DFT (LDA) predicts that zinc-blende GeSi (F-43m, cubic) (remark: doubtful: it includes the strain energy of another functional's geometry) has a mixing energy relative to Ge and Si in the Fd-3m structure of 12.04 meV per atom.